Simulation summary

At the r²SCAN+D3(BJ) level, C₄H₅BrN₂O (P1̄, #2) (at p = 2 GPa) shows a lowest optical phonon at the zone centre (negative if imaginary) of 44.23 cm⁻¹. According to PBEsol, CaGe₂S₃ (P3̄m1, #164) has a lowest optical phonon at the zone centre (negative if imaginary) of 19.41 cm⁻¹. At the PBEsol level, RbRhSe₂ (R3̄m, #166) shows a lowest optical phonon at the zone centre (negative if imaginary) of 74.83 cm⁻¹. According to PET-OMat-S (machine-learned potential), YSc₂Pd₃ (P4/mmm, #123) has a lowest optical phonon at the zone centre (negative if imaginary) of 62.25 cm⁻¹.